Computed values

We ran PBEsol on KCrAs$_2$S$_7$ (C2) (biaxially strained by +1.6% in the (001) plane) (remark: doubtful) and found that its hole mass (harmonic mean over directions) is 2.937 m_e.

When CoZrP$_2$ (P4/nmm) is calculated with PBE, the energy of formation is -0.97 eV/atom.

We ran PBE on Al$_2$InGa$_3$N$_6$ (P31m) and found that its hole mass (harmonic mean over directions) is 0.500 m_e.

When CaZn$_3$O$_4$ (P3m1) is calculated with SevenNet-l3i5 (machine-learned potential), the volume is 13.7 Å³/atom.

When BeO (P4$_2$/mnm) (biaxially strained by +1% in the (001) plane) is calculated with PBEsol, the energy relative to the unstrained cell is 1.655 meV/atom and the mean in-plane stress, positive in tension is 4.033 GPa.

Experimentally, CsCl (Pm-3m) has a band gap of 8.3 eV (CsCl type, mostly low-temperature values). When B2 CsCl is calculated with GW (G0W0@PBE), the calculated smallest direct gap is 7.949 eV.

We ran PBE on Cs2PbSnCl6 (P4/mmm) (+5.4% shear strain between [110] and [001]) and found that its calculated smallest direct gap is 1.019 eV.

We ran r2SCAN on PdNiGe2 (Pmc21) (-3% biaxial strain in the (001) plane) and found that its lattice constant a is 3.397 Å, its lattice constant b is 5.891 Å, its lattice constant c is 5.752 Å, its density is 8.954 g/cm³, its mean distance to the nearest neighbour is 2.393 Å and its shortest distance from Ge to its first shell of neighbours is 2.370 Å.

When WMo$_2$ (C2/m) (strained +1.8% in shear between [010] and [001]) is calculated with rev-vdW-DF2, the density of states within about 0.2 eV of the Fermi level is 0.561 states/eV per atom.

When Co$_6$TaGeSi (P$\bar{6}$) is calculated with PBEsol, the energy of formation is -0.14 eV/atom.

When Al$_3$NAs$_2$ (I$\bar{4}$m2) is calculated with PBEsol, the density is 3.829 g/cm³, the mean distance to the nearest neighbour is 2.213 Å, the lattice constant a is 3.741 Å, the lattice constant c is 15.17 Å and the mean distance from the N site to its 4 nearest neighbours is 2.030 Å.

We ran CHGNet 0.3.0 (machine-learned potential) on GeSi7 (R3m) (+2% biaxial strain in the (0001) plane, other dimensions held) and found that its energy relative to the unstrained cell is 6.726 meV/atom and its mean in-plane stress, positive in tension is 2.329 GPa.

When Cu$_3$PSb (P3m1) (pressure: 2 GPa) is calculated with PET-OMat-S (machine-learned potential), the volume is 16.2 Å³/atom.

When Hf$_2$ZrGeSi$_2$N$_8$ (C2) (+1% axial strain in the [010] direction) is calculated with PBEsol, the energy relative to the unstrained cell is 0.624 meV/atom and the uniaxial stress, positive in tension is 1.755 GPa.

When ZrNbTi2O8 (C222) is calculated with PBE, the volume is 12.9 Å³/atom.

When TaTi2Ni2Si3 (Pm) is calculated with PBEsol, the mean distance from the Ta site to its 13 nearest neighbours is 2.837 Å.